## an extra Re atom in amorphous Ru80P20, relaxed from the largest voids, mean over sites
RPBE on r2SCAN geometries results
remark: the same calculation in r2SCAN missed its lab check; a learned potential made the glass; single hops understate the barrier to diffusion
energy barrier of the most facile single hop: 1.15 eV

## added Ge atom in a-Ru72B28, seeded in the largest open-volume sites and relaxed, site-averaged
PBEsol on r2SCAN geometries results
remark: the same calculation in r2SCAN missed its lab check; a learned potential made the glass; some hops end in hardly any well; single hops understate the barrier to diffusion
energy barrier of the most facile single hop: 1.91 eV